| crystal | space group | system | theory | result |
|---|---|---|---|---|
| hafnium titanium vanadium telluride (HfTiVTe6) | No. 156 | (0001) plane strained biaxially by -0.8% | r²SCAN+D3(BJ) | lattice constant a 3.796 Å; lattice constant c 19.73 Å; density 7.034 g/cm³; mean distance to the nearest neighbour 2.780 Å; shortest distance from Te to its first shell of neighbours 2.726 Å; longest distance from Te to its first shell of neighbours 2.849 Å |
| C5H3Cl2HgI2N | No. 15 | - | HSE06+D3(BJ) | computed smallest direct gap 3.527 eV |